Computed values

r2SCAN+SOC gives CaTl2Br4 [C2/m] (remark: doubtful: it includes the strain energy of another functional's geometry) a formation enthalpy of -1.60 eV atom⁻¹. HSE06 predicts that Al5GaLa2 [Amm2] has a formation enthalpy of -0.56 eV atom⁻¹. PBEsol predicts that TiZr4N5 [I4/m] has a formation enthalpy of -1.89 eV atom⁻¹. MACE-MPA-0 (machine-learned potential) gives SnMg2SiP4 [I-4] a formation enthalpy of -0.39 eV atom⁻¹.